DFT results

compound & system & functional & remark & result \\
\hline
gallium arsenide (GaAs) & S$_{As}$-N$_{As}$ associate, charge 0, spin 1/2, about Cs symmetry, nucleus: Ga with 1 N at 2.05 Å and 3 As at 2.48 to 2.51 Å, 3.38 Å from the atom with the most spin & HSE & this charge is never the stable one; probably depends on the cell's size & integrated spin magnetization in the atom's Voronoi volume 0.039 electrons; atomic s spin population ρ$_s$ (PAW sphere) 0.019 electrons; p-orbital spin population in the atom's PAW sphere 0.015 electrons; d-orbital spin population in the atom's PAW sphere 0.001 electrons \\
baddeleyite (zirconia) & O$_{i}$-Ta$_{Zr}$ associate, charge 0, spin 1/2, about C1 symmetry, nucleus: Zr with 7 O at 2.06 to 2.30 Å, 3.12 Å from the atom with the most spin & HSE & this charge is never the stable one & integrated spin magnetization in the atom's Voronoi volume -0.009 electrons; atomic s spin population ρ$_s$ (PAW sphere) -0.001 electrons; d-orbital spin population in the atom's PAW sphere -0.006 electrons \\